DFT results

HSE12s gives La4SbTe3 in Cmmm a DOS near EF (about ±0.2 eV) of 0.453 states/eV per atom.
DFT (PBEsol) predicts that Co4Ni5Pt in Amm2 (sheared by +3.6% between the [100] and [001] axes) has a DOS near EF (about ±0.2 eV) of 1.087 states/eV per atom, a spin polarisation near the Fermi level of -67.91 %, a maximum site-projected spin moment of 1.754 μ_B, a total energy per atom referenced to zero strain of 6.944 meV atom⁻¹ and a shear component of the stress tensor of 5.625 GPa.
PET-OMat-S (machine-learned potential) predicts that Zr6IrBiSb in P-62c has a polycrystalline shear wave velocity of 2.320 km s⁻¹ and an elastic-constant Debye temperature TD of 273.9 K.
r2SCAN meta-GGA gives SrLa2Te2F4 in I4/mmm (remark: without LO-TO splitting) a top zone-centre optical mode of 360 1/cm.
DFT (PBEsol) gives LiRhNiGa in F-43m a formation enthalpy of -0.45 eV/atom.
HSEsol predicts that SrPb2N2 in P-3m1 (in the unit cell of SrCa2N2) has a theoretical lowest direct bandgap of 0.647 eV.
PET-MAD-S 1.6 (machine-learned potential) predicts that CsKIn2Pb2 in P4mm has a formation enthalpy of -0.35 eV/atom.
HSE12 predicts that Zr3GeO8 in I-42m (external pressure of 1.5 GPa) has a theoretical lowest direct bandgap of 6.521 eV.